Crystal, System, Method, Remark, Result
"hydroxylated α-cristobalite SiO₂(101) (single silanols, 4.9 OH/nm²)", "reaction O-SiH2(NHtBu)* + NH2 → O-SiH(NHtBu)* + NH3 (hydrogen abstraction by a radical; following O-H* + SiH2(NHtBu)2 → O-SiH2(NHtBu)* + tBuNH2; the grafted Si is bonded to one O of the surface), simulation box cross-sectional area: 1.63 nm2", r²SCAN+rVV10, -, "calculated gap of the thin slab with its surface states (before the step) 5.27 eV; calculated gap of the thin slab with its surface states (at the transition state) 2.44 eV; calculated gap of the thin slab with its surface states (after the step, with any gaseous product gone) 2.33 eV"
hydrogen-terminated silicon (110) with one Si-H bond per top-layer atom, "etch step H2O2(g) → H2O (near the surface, with no covalent bond to it) + O (on the site's own Si and its neighbour Si), with the surface's Si-Si parted (the first reaction of H2O2 near the Si-Si back bond of (*Si)(*SiH)2SiF), simulation box with 1.25 nm² in-plane area", HSE06-D3(BJ)//r²SCAN+rVV10, "its k-points omit Γ, so the gap may be too wide", "calculated gap of the thin slab with its surface states (before the step) 2.51 eV; highest occupied level of the slab (before the step, relative to vacuum) -5.70 eV; lowest unoccupied level of the slab (before the step, relative to vacuum) -3.18 eV; calculated gap of the thin slab with its surface states (with the products adsorbed) 2.48 eV"